Calculated properties

sphalerite (zinc sulphide), tin-on-zinc substitution, net spin moment: 0 μB for charge +2, 1 μB for charge +1 by HISS (remark: from an extrapolated curve; such barriers missed their lab check, and real ones can be far lower) => classical barrier for electron capture at charge state +2 (configuration-coordinate diagram) 0.44 eV
F in place of O at the 180° domain wall on (010) in polar orthorhombic (Pca21) Hf0.5Zr0.5O2, with the tetragonal pattern kept and the polar layers in register, cations ordered in planes that alternate along c, charge +1, defect at (0.25, 0.75, 0.25) of the non-polar parent's cell, 3-fold O site, one defect per 53 Å² of wall, wall moving with oxygen staying in its cation tetrahedron by HSE06 on r2SCAN+rVV10 geometries (remark: not checked against measurements; uncorrected for its images' field, which can attract the wall) => energy barrier for the DW to step through the point defect, easy direction of motion 0.199 eV, barrier to the wall stepping through the defect in the less favorable direction 0.212 eV, overall migration barrier of the domain wall past the defect in the easier direction 0.213 eV, largest overall uphill energy for the domain wall to get past the defect, harder of the two directions 0.222 eV
LaSi2 (lanthanum disilicide) [#141], lanthanum interstitial by DFT (r2SCAN) (remark: not checked against measurements; its lowest form is La on Si's site plus Si interstitial; a lower path may exist) => migration volume along c -5.6 Å3, Vineyard attempt frequency along c 34 THz, absolute value of the imaginary vibrational frequency at the transition state for the jump along the c axis 1.4 THz
amorphous Al2O3 film surface with an areal OH density of 7.2/nm², reaction O-H* + acetone → O-(acetone·H)*, A = 1.11 nm², P = 10 Pa by transition-state theory on ωB97M-V//r2SCAN+rVV10 (remark: r2SCAN+rVV10 missed its lab check on sticking probabilities; includes a surface proton's move; one patch of a glass that a learned potential made; the slab has a lower form; with estimated vibrations) => log10(k/s⁻¹) from the adsorbed state at 250 °C -0.7
N on O's site in amorphous In2O3, at an O site originally bonded to In at 2.07 Å, In at 2.08 Å, In at 2.14 Å, Fermi level at the conduction band minimum, against ½N2 and ½O2 by DD-PBE0 (remark: a learned potential made the glass; not checked against measurements, and a related check on crystals missed; a single hole may be bound too weakly; one site in one model) => ΔE_f (charge 0) 4.59 eV
oxygen vacancy occupied by one hydrogen atom in amorphous InGaZnO4 (quench rate 270 K/ps), charge state +1, H bonded to Ga (1.57 Å), closest O 2.73 Å away from H by DFT (r2SCAN) (remark: a learned potential made the glass; this method's wavenumbers just missed their lab check) => harmonic ν_max of H 1854 cm⁻¹, Q_B(H) -0.42 e
MoOF3* dissociation to MoF3* + O* at the (111) surface of molybdenum by rev-vdW-DF2 => r(Mo···O) of the scissile bond in the transition structure 2.69 Å, abs(ν_imag) at the TS, rigid slab 173 cm⁻¹, net atomic Bader charges summed over the adsorbate in the transition state -2.10 e, E_ZPE(TS) − E_ZPE(IS) -0.02 eV
V_O near the orthorhombic Hf0.5Zr0.5O2(100)/amorphous Al2O3 interface, 0.0 Å into the amorphous Al2O3 from interface 1, total charge 0, reaction: among the atoms of the O vacancy + H2, a step that breaks Al-H and Al-H and forms Zr-H and Hf-H by HSE06 + transition-state theory with a kT/h prefactor (remark: one path at one site in one model; a more direct path may be much lower; a higher saddle may be missing; more than one step, with one saddle converged; the products have a lower arrangement; not checked against measurements) => log10 k_r (s⁻¹, ZPE-corrected, T = 125 °C) 1.4, log10 k_r (s⁻¹, ZPE-corrected, T = 400 °C) 6.3
AlCpCl adsorbed on Al-terminated θ-CuAl2(001) by rev-vdW-DF2 => minimum Al-Al bond length between adsorbate and surface 2.61 Å, shortest Cl-Al distance (adsorbate Cl, surface Al) 2.35 Å, d_max(Al-C) within the adsorbate 2.46 Å, longest C-C bond length in the adsorbate 1.43 Å, intramolecular Al–Cl bond length of the adsorbed species 2.49 Å
MoSi2 (molybdenum disilicide) [#139], isolated 0.59 nm thick (101) slab, 6 atomic planes, both sides ending in Si 0.99 Å above the adjacent Mo plane as cut, ordered O overlayer adsorbed on the upper side at 7.4 atoms nm⁻², current in the [1-1-1] direction at 300 K by RPBE on rescaled r2SCAN geometries (remark: not checked against measurements) => ballistic-limit G/W 3.25 G₀/nm, G_ballistic/A 0.421 ×10¹⁵ S/m², ballistic conductance per unit area relative to bulk 2.90, CRTA conductivity divided by the bulk value at identical τ 0.928, G_bal/G_bal,clean along the same crystal direction 0.708
B2 ScRu [Pm-3m], averaged over orientations, single crystal with fully diffuse surfaces by PBEsol + a Boltzmann size-effect model (remark: not checked against measurements; its bulk resistivity comes from a calculation that missed its lab check) => thin-film resistivity at 295 K and 5 nm thickness 15.0 μΩ cm, thin-film resistivity at 295 K and 10 nm thickness 11.5 μΩ cm, thin-film resistivity at 295 K and 20 nm thickness 9.74 μΩ cm, thin-film resistivity at 295 K and 50 nm thickness 8.71 μΩ cm
isolated Mo adatom on clean β-Mo2N(001) by rev-vdW-DF2 (remark: the same calculation in r2SCAN+rVV10 missed its lab check on barriers; the adatom is metastable, as it's lower once it enters or rearranges the surface) => lowest hopping diffusion barrier 0.699 eV
excess fluorine atom in a-WSi2, one cell, ground-state site, nearby Si at 1.64, 2.47 and 2.76 Å by DFT (r2SCAN) (remark: a most stable site has a host atom moved to another place, and a lower one may have been missed; a learned potential made the glass) => F vibrational frequency (frozen host, lowest of three modes) 202 cm⁻¹, F local vibrational mode (LVM) frequency (middle of three, fixed host) 231 cm⁻¹, vibration frequency of the stiffest of the three fluorine modes in a static host 598 cm⁻¹
ZrO2 in the tetragonal P42/nmc structure with Fe replacing 6.25% of the cations, charge-balanced by vacancies on 1.56% of the O sites, fully relaxed, single Zr30Fe2O63 SQS by r2SCAN+rVV10 => volumetric mass density 5.989 g/cm³
gas-phase dissociation AlPhCl2 → AlPhCl + Cl by CCSD(T)//ωB97X-D3(BJ) (remark: not checked against measurements) => bond dissociation energy at 0 K 5.14 eV
gaseous BCl(OiPr)⁻, in loosely held pieces, anion of: chloro(isopropoxo)boron by ωB97M-V//ωB97X-D3(BJ) => ground state multiplicity M 1
pristine CoSi2(111) terminated by a complete Si–Co–Si triple layer, C atom (bonded to 3 F and C; 2.9 Å above the adsorbate-free surface's top heavy atom) of intact adsorbed hexafluoroacetylacetone (enol), θ = 0.91 nm⁻² by r2SCAN ΔSCF on r2SCAN+rVV10 geometries (remark: not checked against measurements) => core-level C 1s binding-energy shift (relative to C bonded to 3 F and C in gaseous Hhfac, 1.34, 1.34, 1.34 and 1.52 Å from its heavy neighbours, after adding the adsorbate-free surface's work function) -2.61 eV, initial-state part of the C 1s shift (relative to C bonded to 3 F and C in gaseous Hhfac, 1.34, 1.34, 1.34 and 1.52 Å from its heavy neighbours, after adding the adsorbate-free surface's work function) -0.52 eV, final-state (screening) part of the C 1s shift (relative to C bonded to 3 F and C in gaseous Hhfac, 1.34, 1.34, 1.34 and 1.52 Å from its heavy neighbours, after adding the adsorbate-free surface's work function) -2.09 eV
Ir (iridium) [#225], strained along the (100) plane normal, no lateral cell relaxation by DFT (r2SCAN) (remark: not checked against measurements; in r2SCAN an instability sets in before the peak) => uniaxial-strain ideal strength σ_ideal at the first Cauchy stress maximum 59.4 GPa, ε_eng at peak tensile stress 21 %, ideal strength divided by the uniaxial-strain modulus 0.094
wurtzite beryllium oxide [#186], lithium-on-beryllium substitution, -1 charge state, 1 × 10²⁰ defects per cm³, excluding phonon scattering by free carriers by r2SCAN + T-matrix and Boltzmann transport (remark: this method missed its lab check on dopants that give free carriers; the defect's scattering is probably a little low) => mean phonon-defect scattering rate τ⁻¹ at 3 THz from the force-constant perturbation V_K alone 0.28 ns⁻¹, mean phonon-defect scattering rate τ⁻¹ at 4 THz from the force-constant perturbation V_K alone 0.98 ns⁻¹, mean phonon-defect scattering rate τ⁻¹ at 6 THz from the force-constant perturbation V_K alone 7.0 ns⁻¹, mean phonon-defect scattering rate τ⁻¹ at 8 THz from the force-constant perturbation V_K alone 44 ns⁻¹, mean phonon-defect scattering rate τ⁻¹ at 12 THz from the force-constant perturbation V_K alone 70 ns⁻¹, mean phonon-defect scattering rate τ⁻¹ at 16 THz from the force-constant perturbation V_K alone 66 ns⁻¹
aqueous conversion of [La(C2H4O7P2)(H2O)5]⁻ (distorted dodecahedral, singlet, ligand bound by 3 phosphoryl O, protonated at alcohol O) to [La(C2H5O7P2)(OH)(H2O)6]⁻ (capped square antiprismatic, singlet, ligand bound by 2 phosphoryl O, protonated at alcohol O and phosphoryl O), balanced by liquid water; ligand, in any protonation state: 1-hydroxyethane-1,1-diphosphonate by r2SCAN-D4/SMD//B3LYP-D4 with no outer waters (remark: not checked against measurements) => standard Gibbs energy change (ΔG°, 25 °C) 18.5 kJ/mol
silicon-I, zirconium substitutional by hybrid DFT (HSE06) => highest stable defect charge state 1 e, lower limit of the stable charge states 0.00 e
lanthanum platinum silicide LaPtSi2 [#63], r2SCAN-relaxed structure, c < a < b by r2SCAN with spin–orbit coupling + Boltzmann transport with a constant relaxation time (remark: the same calculation in r2SCAN missed its lab check on Hall coefficients for a constant mean free path; so anisotropic that a polycrystal's value can lie far from the mean) => ordinary Hall coefficient R_0 at 295 K in a weak field parallel to a (negative for electron-like carriers) 2.39 ×10⁻¹⁰ m³/C, ordinary Hall coefficient for B ∥ b and ω_cτ ≪ 1 at 295 K (R_H < 0 for electrons) -0.007 ×10⁻¹⁰ m³/C, normal Hall coefficient at 295 K in a weak magnetic field parallel to c (negative for n-type conduction) 2.90 ×10⁻¹⁰ m³/C, direction-averaged initial slope dρ_H/dB of the ordinary Hall resistivity at 295 K (negative if electron-like) 1.76 ×10⁻¹⁰ m³/C
amorphous SiO2 with a surface Si-CH3 density of 4.1 nm⁻², etch step (*O)3Si(CH3) + HF(g) + H2O(g) → (*O)3SiF + CH4(g) + H2O(g) (HF replacing CH3, with H2O as the proton's relay), reaction site: Si, initial bonds to O: 1.61, 1.64 and 1.66 Å, to C: 1.84 Å, bond broken: 1.84 Å, cell area: 1.45 nm² by r2SCAN+rVV10 (remark: one patch of a glass that a learned potential made; one site of one small amorphous model; charges from the smooth valence density) => QTAIM charge of the reacting Si atom in the transition state 3.17 e, QTAIM charge of the reacting C atom in the transition state -0.67 e, QTAIM charge of the reacting F atom in the transition state -0.85 e, QTAIM charge of the reacting O atom in the transition state -1.30 e
gas-phase reaction B(OiPr)3 + NH3 → B(NH2)(OiPr)2 + iPrOH by ωB97M-V//PBE0-D3(BJ) (remark: not checked against measurements; the barrier from the reactants' complex may be much higher) => enthalpy of activation at 298 K (one step, relative to separated reactants) 106.8 kJ/mol, single-step activation free energy from separated reactants at 298 K and 1 bar 154 kJ/mol, single-step activation free energy from separated reactants at 500 K and 1 bar 186 kJ/mol, single-step activation free energy from separated reactants at 700 K and 1 bar 217 kJ/mol